DFT results

Q: What does HSE06 on r²SCAN+rVV10 geometries give for polar orthorhombic (Pca21) HfO2 (+1% biaxially strained (001) film, homogeneous polarization reversal by polar/spacer layer interchange) (remark: the band's highest image may be no saddle)?
A: The computed VBM–CBM gap (at the transition state) is 6.42 eV.

Task: estimate the r²SCAN+rVV10 result for (tert-butyl)phosphine adsorbed on dimerized Si(100)-(2×1) surface saturated with one H atom per dimer atom (1.18 nm² supercell).
Answer: closest approach of the molecule's P to any surface H atom 2.88 Å

Task: estimate the HSE06 on r²SCAN geometries result for a Zn atom (bonded to 5 O; 3.97 Å from the defect) at an O vacancy holding two H (charge +2; as one H on metal and a hydroxyl; the missing O was bonded to 1 Ga and 3 Zn; nearest metals Ga at 1.7 Å, Zn at 2.0 Å, Zn at 2.1 Å, Zn at 2.4 Å and Ga at 3.3 Å) in amorphous InGaZnO_x (In/Ga/Zn molar ratio 1/3/6) (remark: such values missed their lab check; a learned potential made the glass; includes a lasting rearrangement of the glass).
Answer: ⁶⁷Zn quadrupole coupling constant (C_Q) 28.6 MHz

Q: What does ωB97M-V without VV10//ωB97X-D3(BJ) give for gaseous Hdmap (name: 1-dimethylamino-2-propanol)?
A: The dipole moment is 2.53 D and the mean static electronic polarizability volume α′ is 11.9 Å³.

Q: What does r²SCAN-D4//ωB97X-D3(BJ) give for the gas-phase dissociation SnF4(CO) → SnF3(CO) + F (remark: not checked against measurements)?
A: The BDE(0 K) is 4.62 eV.

Q: What does r²SCAN+rVV10//rev-vdW-DF2 give for the reaction B2* → 2 B* on Ir(111) (remark: the same calculation in rev-vdW-DF2 missed its lab check)?
A: The forward activation barrier from the adsorbed reactant is 0.74 eV.

Q: What does B3LYP-D4/C-PCM with no outer waters give for the neutral complex [HfCl4(H2O)2] in water (singlet with an octahedral ligand arrangement)?
A: The min. bond length (Hf-Cl) is 2.414 Å, the max. Hf-Cl bond distance is 2.443 Å and the length of the Hf–O(aqua) bond is 2.252 Å.

Task: estimate the r²SCAN on r²SCAN+rVV10 geometries result for the reaction Si-Si + NH3 → Si-NH2 + H-Si of one molecule with one Si-Si bond in non-crystalline SiOₓ of composition x = 1.5 (Si44O66 cell) (at one 2.34 Å bond picked as typical, with the attacked Si bonded to 2 O and 2 Si, and the leaving Si to 4 Si at angles of 96°, 97° and 104° to the bond) (remark: barely checked against measurements; the glass is a bond-switching model; probably about 0.2 eV too low, to judge by coupled cluster on molecules; the highest of 2 saddles).
Answer: transition-state energy relative to the gas-phase molecule and pristine glass 2.82 eV

Q: What does RPBE give for interstitial B at the Σ7 (321)[-111] symmetric tilt grain boundary in CsCl-type NiAl (number of solute atoms per unit GB area = 1.09 nm⁻²) (remark: not checked against measurements)?
A: The E_seg at the most stable site vs. the same site type in bulk NiAl (negative if bound) is -2.40 eV.

Q: What does transition-state theory on optB88-vdW//r²SCAN+rVV10 give for bis(tert-butylimido)bis(dimethylamido)molybdenum adsorbed on a full inhibitor layer of acetylacetone (enol) (bound by Hacac → C5H7O2* + ½ H2; 3.4 per nm²) on clean (100) surface of TiN (1.78 nm² supercell) (remark: not checked against measurements; its electronic state is in doubt; with estimated vibrations)?
A: The k_B T² d ln k_des/dT for molecular desorption at 250 °C is 0.94 eV, the common logarithm of k_des in s⁻¹ for the molecularly adsorbed species leaving intact at 150 °C is 8.5, the common logarithm of k_des in s⁻¹ for the molecularly adsorbed species leaving intact at 250 °C is 10.7 and the common logarithm of k_des in s⁻¹ for the molecularly adsorbed species leaving intact at 350 °C is 12.1.

Task: estimate the r²SCAN + spin-orbit coupling + Boltzmann transport result for cubic Lu-Ga compound LuGa3 in Pm-3m, #221 (remark: the same calculation in r2SCAN missed its lab check).
Answer: electron mean free path λ at 295 K, from the ρλ product and the phonon-limited resistivity 7.08 nm and current-weighted mean electron scattering length λ_mfp at 295 K 7.86 nm

Q: What does r²SCAN ΔSCF give for an O atom (bonded to 3 Al at 1.95 to 2.02 Å and 2 Mo at 2.41 to 2.50 Å; 2.7 Å from the defect's centre; 2.2 Å into the amorphous Al2O3 from the electrode's outer plane) at an O vacancy (1.2 Å outside the electrode's outer plane) in a stack of amorphous Al2O3 between Mo(110) electrodes with 6.2 more O per nm² (remark: atoms' shifts narrowly missed their lab check; one small model of the interface; the stack has a lower, rebuilt form; the oxide's binding energies are probably too high)?
A: The oxygen 1s photoelectron binding energy E_b below the Fermi level, calibrated to one experimental reference line is 530.57 eV.

Q: What does r²SCAN+rVV10 on rescaled rev-vdW-DF2 geometries give for Ni-terminated δ-Ni2Si(100) with Mo substituted for one Si atom 0.6 Å below the surface (shortest axis b, longest axis c) (remark: the same calculation in rev-vdW-DF2 missed its lab check on pure metals; reference state: metastable, as a structure with a displaced host atom lies lower)?
A: The segregation energy E_seg with respect to the same type of site at a depth of 3.5 Å (negative if this site is favoured) is -0.16 eV.

Q: What does ωB97X-D3(BJ) give for the transition state for the gas-phase ligand-exchange reaction WF6 + AlH(CH3)2 → WHF5 + Al(CH3)2F (2-step reaction in the singlet state, step 1)?
A: The d(Al–F) for the bond formed by the reaction is 2.06 Å and the Mayer bond order for the aluminum–fluorine bond established in the course of the reaction is 0.24.

Task: estimate the scalar-relativistic r²SCAN result for an isolated pair of neutral K and Ga atoms (lowest electronic state found).
Answer: energy of the highest occupied orbital at an internuclear distance of 1.8 Å -2.96 eV, energy of the highest occupied orbital at an internuclear distance of 2 Å -2.84 eV, energy of the highest occupied orbital at an internuclear distance of 2.2 Å -2.74 eV, energy of the highest occupied orbital at an internuclear distance of 2.4 Å -2.64 eV, energy of the highest occupied orbital at an internuclear distance of 2.6 Å -2.54 eV and energy of the highest occupied orbital at an internuclear distance of 2.8 Å -2.76 eV

Q: What does PBEsol on HSE06 geometries give for an O vacancy (charge +1; spin moment 1 μB; 4.8 Å into the amorphous Al2O3 from the interface at the Ga face (0001) of Al0.25Ga0.75N; nearest its centre are O at 1.5 Å, Al at 1.6 Å and Al at 1.9 Å) in a stack of Al2O3/Al0.25Ga0.75N(0001) stack (remark: atoms' shifts narrowly missed their lab check; one small model of the interface; the glass has partly ordered; atoms move off their sites)?
A: The defect-induced O 1s core-level binding energy shift (initial-state approximation, single atom at 2.8 Å from the defect centre, higher-valued of 2 groups there) is 0.50 eV, the defect-induced initial-state Al 2p CLS of a single atom at 2.8 Å from the centre of the defect is 0.39 eV, the defect-induced ΔE_B(O 1s) (initial state, one atom 2.9 Å from the defect center, lower of 2 distinct values there) is 0.22 eV, the defect-induced O 1s core-level binding energy shift (initial-state approximation, single atom at 2.9 Å from the defect centre, higher-valued of 2 groups there) is 0.28 eV, the defect-induced initial-state O 1s CLS of a single atom at 3.0 Å from the centre of the defect is 0.32 eV and the defect-induced initial-state O 1s CLS of a single atom at 3.1 Å from the centre of the defect is 0.53 eV.

Q: What does rev-vdW-DF2 give for the reaction Rh(CH3C(O)CHC(CH2)O)(CO)2* → Rh(CO)2* + CH3C(O)CHC(CH2)O* on Si-terminated MnP-type RhSi(011) (axes b < a < c) (remark: this method puts whole depositions too far uphill)?
A: The ΔE_r (each adsorbed species calculated separately) is -1.02 eV.

Q: What does B2GP-PLYP-D3(BJ)//ωB97X-D3(BJ) give for the formation of the NbF4(OH2)⁺/F⁻ ion pair in electron collisions with free NbF5(OH2) molecules (remark: not checked against measurements)?
A: The 0 K thermochemical limit for the reaction is 9.31 eV.

Q: What does transition-state theory on HSE06-D3(BJ)//r²SCAN+rVV10 give for the reaction Ru(dmpd)* + H2 → RuH(dmpd)* + H* (with that H on an atom that held the fragment) on amorphous SiO2 with 4.1 OH per nm², carrying the product of O-H* + Ru(dmpd)2 → O-Ru(dmpd)* + Hdmpd (1.45 nm² cell, gas at 10 Pa) (remark: not checked against measurements; one patch of a glass that a learned potential made; the precursor's own reaction is doubtful; the slab has a lower form)?
A: The common logarithm of the forward reaction rate coefficient (per second, from the adsorbed state) at 250 °C is 5.8.

Task: estimate the r²SCAN result for a substitutional ruthenium impurity at the germanium site in rutile germania in P42/mnm, #136 (lowest-energy configuration for each charge state) (remark: not checked against measurements).
Answer: trap level E_t − E_v (1+/0) 0.31 eV, pressure coefficient of ε(+1/0) − E_V -2 meV/GPa and d[E_C − ε(+1/0)]/dP 53 meV/GPa

Q: What does ωB97M-V//PBE0-D3(BJ) give for gaseous IrCl3?
A: The singlet–triplet energy difference E(S) − E(T) is 21.7 kJ/mol.

Q: What does rev-vdW-DF2 give for pseudomorphic Os on Al(111) (remark: the same calculation in r2SCAN+rVV10 missed its lab check on wetting)?
A: The incremental formation energy per atom of layer 1 vs. unstrained bulk metal (negative values indicate wetting) is 0.83 eV, the per-atom energy of added monolayer 2 with the unstrained bulk metal as zero is 0.32 eV, the per-atom energy of added monolayer 3 with the unstrained bulk metal as zero is -0.12 eV, the Δγ for the first monolayer, bulk-metal reference is 1.88 J m-2, the mean adatom binding energy in the first ML, gas-phase atom reference (positive = bound) is 7.88 eV and the E_buried − E_overlayer per film atom, for the first monolayer under the top substrate layer is -1.16 eV.

Task: estimate the r²SCAN+rVV10//rev-vdW-DF2 result for the surface reaction SiBr2CH3_ads → SiBrCH3_ads + Br_ads on single-crystal Mo(110) (remark: the same calculation in rev-vdW-DF2 missed its lab check; a reactant or product has no intact minimum; further bonds break past the saddle).
Answer: forward activation barrier from the adsorbed reactant 0.13 eV

Q: What does harmonic transition-state theory on r²SCAN+rVV10//rev-vdW-DF2 give for the surface reaction SiF2CH3_ads → SiFCH3_ads + F_ads on single-crystal W(110) (remark: the same calculation in rev-vdW-DF2 missed its lab check on barriers)?
A: The log10 of the rate constant of the forward reaction in s⁻¹ at 200 °C is 6.9, the log10 of the rate constant of the forward reaction in s⁻¹ at 300 °C is 8.0, the log10 of the rate constant of the forward reaction in s⁻¹ at 400 °C is 8.7 and the lg(k_rev/s⁻¹) at 300 °C, site-normalised, unit coverages is 8.8.

Task: estimate the LAK on r²SCAN geometries result for an In atom (neighbours O at 2.08, 2.13 and 2.15 Å; H at 2.19 Å; nearest metal Zn at 3.00 Å; 1.81 Å from the defect) with the most spin in its sphere at an O vacancy holding one H (charge 0; as H on metal; the missing O was bonded to 1 In, 1 Ga and 1 Zn; nearest metals In at 1.8 Å, Zn at 2.0 Å, Ga at 2.3 Å, In at 3.7 Å and Zn at 4.1 Å) in low-density amorphous structure of InGaZnO4 at 4.75 grams per cubic centimetre (remark: a learned potential made the glass; this form is never the stable one in HSE06).
Answer: l = 0 component of the spin population in the atom's PAW augmentation sphere 0.145 electrons, spin-up minus spin-down p occupancy of the atom's PAW sphere 0.073 electrons and l = 2 spin population in the atom's PAW augmentation sphere -0.003 electrons

Task: estimate the r²SCAN result for cubic magnesium oxide in Fm-3m, #225 (under (111)[1-10] shear, all other stress components relaxed).
Answer: d(Mg–O) of the most stretched bond at shear strain γ = 0% 2.098 Å, d(Mg–O) of the most stretched bond at shear strain γ = 1.4% 2.111 Å, d(Mg–O) of the most stretched bond at shear strain γ = 3.5% 2.133 Å, d(Mg–O) of the most stretched bond at shear strain γ = 7% 2.173 Å, d(Mg–O) of the most stretched bond at shear strain γ = 10.5% 2.217 Å and d(Mg–O) of the most stretched bond at shear strain γ = 14% 2.265 Å

Q: What does PBE0-D3(BJ)//ωB97X-D3(BJ) give for gaseous B(tBu)Cl2 (name: (tert-butyl)dichloroborane) (remark: not checked against measurements)?
A: The adiabatic electron affinity is 0.28 eV and the negative-ion vertical detachment energy is 1.32 eV.

Task: estimate the PBEsol on r²SCAN geometries result for an Au atom dissolved interstitially in amorphous Pd78Cu6Si16 (relaxed from the largest voids, site-averaged) (remark: the same calculation in r2SCAN missed its lab check; a learned potential made the glass; other atoms move most in some hops; some hops end in hardly any well; single hops understate the barrier to diffusion).
Answer: migration barrier of the lowest-energy single hop, relative to its starting site 0.79 eV

Q: What does ωB97X-D3(BJ) give for gaseous SnMe3(SiH3)⁻ (doublet, anion of: trimethyl(silyl)tin) (remark: the ion is at best metastable)?
A: The length of the shortest bond between central Sn and ligand C is 2.187 Å, the longest Sn–C distance from the central atom to a ligand is 2.247 Å, the Sn–Si separation is 2.748 Å, the smallest angle subtended at tin by two bonded carbon atoms is 97 deg, the largest C–Sn–C bond angle is 100 deg and the minimum C-Sn-Si angle is 100 deg.

Q: What does HSE06 + transition-state theory with a kT/h prefactor give for V_O near the a-HfO2/a-InGaZn4O7 interface (6.6 Å into the amorphous InGaZn4O7 from interface 2, total charge +1, reaction: H in the O vacancy → the vacancy + H on a nearby anion) (remark: one path at one site in one model; an end point may not be fully relaxed; the path dips below its start; not checked against measurements)?
A: The log10 of the forward rate constant (s⁻¹) from the ZPE-corrected barrier at 125 °C is -2.2 and the log10 of the forward rate constant (s⁻¹) from the ZPE-corrected barrier at 400 °C is 4.2.

Task: estimate the r²SCAN result for Si3Ge:In (P-4m2, [In] = 2.5×10²⁰ cm⁻³, 2.08% of Ge sites) (periodically doped ordered alloy, neutral impurities, r2SCAN cell parameters from before doping, excluding SOC) (remark: not checked against measurements).
Answer: height of the valence-band maximum (VBM) above the Fermi energy 0.171 eV and conduction band minimum relative to the Fermi level 0.648 eV

Q: What does ωB97X-D3(BJ) give for the TS of SiCl(CH3)3 + Si(OH)(OSiH3)3 → Si(CH3)3(OSi(OSiH3)3) + HCl (gas phase) (singlet path; second reactant: a molecular model of a lone silanol; surface modeled: silica)?
A: The breaking Si–Cl bond length is 2.37 Å, the MBO of the breaking Si–Cl bond is 0.70, the breaking H–O bond length is 0.99 Å, the MBO of the breaking H–O bond is 0.81, the incipient Si–O bond distance is 2.04 Å and the Mayer bond order (MBO) of the Si–O bond being formed is 0.49.